Simulation summary

[r2SCAN+SOC] Cu3InSn4Sr2 in C222, #21, lanthanum incorporated on the strontium sublattice, 1 of 6 replaced (remark: doubtful: it includes the strain energy of another functional's geometry): substitution energy = -0.52 eV
[optB88-vdW] FrCrN2 in Fd-3m, Mn substituting for Cr, 1 in 8 (remark: doubtful: it includes the strain energy of another functional's geometry): substitution energy = 0.57 eV
[PET-OMAD-S+D3(BJ) (machine-learned potential)] Bi6I12PbPt in R-3, #148, selenium incorporated on the iodine sublattice (2-fold site), 1 of 24 replaced: substitution energy = 0.70 eV
[r2SCAN meta-GGA] Nb10Ti in C2/m, #12, molybdenum incorporated on the niobium sublattice (site 1 of 5), 1 of 30 replaced: substitution energy = -0.24 eV
[DFT (PBEsol)] B2GeV5 in Fmmm, #69, gallium incorporated on the germanium sublattice, 1 of 4 replaced (remark: doubtful: it relaxed to a cell whose proportions differ from the given one's by over 8%): substitution energy = 1.04 eV
[DFT-LDA] delafossite AgInO2 in R-3m, Ti substituting for In, 1 in 7 (remark: doubtful: it includes the strain energy of another functional's geometry): substitution energy = -3.36 eV
[optB86b-vdW] Ge5Sn2 in P-1, #2, silicon incorporated on the germanium sublattice (site 2 of 5), 1 of 20 replaced (remark: doubtful: it includes the strain energy of another functional's geometry): substitution energy = 0.14 eV
[r2SCAN meta-GGA] Ge4Mo3Si2 in C2/m, #12, indium incorporated on the germanium sublattice (next to 3 Ge, 5 Mo and 2 Si), 1 of 12 replaced: substitution energy = 1.06 eV
[r2SCAN meta-GGA] Sn2GeSi3N8 in C2/m, Sb substituting for Si (6-fold site), 1 in 6 (remark: doubtful): substitution energy = 4.49 eV
[r2SCAN+rVV10] MnFeSi2 in Fm-3m, Re substituting for Mn, 1 in 8: substitution energy = 0.77 eV
[WC] A15 V3Pd in Pm-3n, W substituting for Pd, 1 in 8 (remark: doubtful: it includes the strain energy of another functional's geometry): substitution energy = 0.17 eV
[HSE06 hybrid DFT] AgFr3K2Sb2 in R-3m, #166, phosphorus incorporated on the antimony sublattice, 1 of 8 replaced (remark: doubtful: it includes the strain energy of another functional's geometry): substitution energy = 0.92 eV
[DFT (PBEsol)] CdCu2SnTe4 in I-42m, #121, phosphorus incorporated on the tellurium sublattice, 1 of 16 replaced: substitution energy = 0.48 eV
[DFT (PBEsol)] C5MoSi2Ta2 in P3m1, #156, aluminum incorporated on the silicon sublattice (site 1 of 2), 1 of 8 replaced: substitution energy = -0.15 eV
[PET-OMat-S (machine-learned potential)] AuPSr in P-6m2, #187, silver incorporated on the strontium sublattice (site 1 of 2), 1 of 12 replaced: substitution energy = 3.13 eV
[HSE06 hybrid DFT] Bi2GeTe4 in R-3m, #166, phosphorus incorporated on the bismuth sublattice, 1 of 8 replaced (remark: doubtful: it includes the strain energy of another functional's geometry): substitution energy = 1.25 eV
[BEEF-vdW] MgP4Si2Zn in I-4, #82, selenium incorporated on the phosphorus sublattice, 1 of 16 replaced (remark: doubtful: it includes the strain energy of another functional's geometry): substitution energy = 0.85 eV
[HSE06 hybrid DFT] Al3CoIrRh in P4mm, #99, platinum incorporated on the iridium sublattice, 1 of 4 replaced (remark: doubtful): substitution energy = 0.07 eV
[N12] AlNi6Zr in P4/mmm, #123, copper incorporated on the nickel sublattice (next to 4 Al and 8 Ni), 1 of 24 replaced: substitution energy = 0.09 eV
[HSE06 hybrid DFT] Al2LaMgPt4 in R-3m, #166, silicon incorporated on the aluminum sublattice, 1 of 8 replaced: substitution energy = 0.69 eV
[PET-OMat-S (machine-learned potential)] IrSi2Y2 in C2/m, #12, manganese incorporated on the iridium sublattice, 1 of 6 replaced: substitution energy = 1.33 eV
[MS-PBEl] CsCl-type RuSi in Pm-3m, #221, sodium incorporated on the silicon sublattice, 1 of 16 replaced: substitution energy = 2.34 eV
[SOGGA] Ba2LaNbO6 in C2/m, #12, phosphorus incorporated on the oxygen sublattice (5-fold site), 1 of 24 replaced (remark: doubtful: it includes the strain energy of another functional's geometry): substitution energy = 6.64 eV
[HSE06 hybrid DFT] Sb4Te3 in R-3m, #166, yttrium incorporated on the antimony sublattice (6-fold site), 1 of 16 replaced: substitution energy = -3.69 eV